DFT results

According to r2SCAN+rVV10, single Au atom on unsupported 1H-phase MoSe2 monolayer with a pore left by removing one Mo and its full shell of six Se (relaxed adsorption geometry) (remark: the spin state depends on the k-mesh) has a Hirshfeld-partitioned spin magnetization on Au of 0.03 μB and a total magnetisation of 1 μB.